First-principles data

A C atom (in C2H7GaNO; bonded to 3 H and N; one of 2 alike) of the adsorbed product of the step O-Ga(NMe2)2* + H2O → O-Ga(NMe2)(OH)* + HNMe2 (earlier: Ga(NMe2)3 monomer binds at O-H and loses NMe2 as HNMe2) on am-InGaZnO₄ with a surface OH concentration of 6.9 per nm² (0.86 nm⁻² coverage) was studied in r²SCAN ΔSCF on r²SCAN+rVV10 geometries (remark: not checked against measurements; one small patch, and a learned potential made the glass; the surface is metastable, as it has a lower form; the product may have lower forms), where its core-level C 1s binding-energy shift (relative to C bonded to 3 H and N in gaseous Ga(NMe2)3) equals -0.14 eV, its initial-state part of the C 1s shift (relative to C bonded to 3 H and N in gaseous Ga(NMe2)3) equals 0.77 eV and its final-state (screening) part of the C 1s shift (relative to C bonded to 3 H and N in gaseous Ga(NMe2)3) equals -0.91 eV.